We ran r2SCAN+rVV10 on SnSeTe (space group P63mc) and found that its formation enthalpy is -0.07 eV per atom.
We ran MACE-MPA-0 (machine-learned potential) on Zr₂SnPbO₆ (space group P4/mmm) and found that its formation enthalpy is -2.48 eV per atom.
When ThSbTe (space group P4/nmm) is calculated with DFT (PBEsol), the formation enthalpy is -1.07 eV per atom.
When Cr₂NbTiC₂ (space group P4mm) is calculated with DFT (PBEsol), the formation enthalpy is -0.52 eV per atom.
When AlPtMo₃Nb₃ (space group R3) is calculated with DFT (PBEsol), the formation enthalpy is -0.26 eV per atom.
We ran PBE+D3(BJ) on H₂Sb₂ZrO₆ (space group P-3m1) and found that its formation enthalpy is -1.39 eV per atom.
We ran revPBE on LaTiO3 (space group P3m1) (remark: doubtful: it includes the strain energy of another functional's geometry) and found that its formation enthalpy is -2.66 eV per atom.
When TiBi₂SrO₆ (space group P4/mmm) is calculated with DFT (PBEsol), the formation enthalpy is -1.14 eV per atom.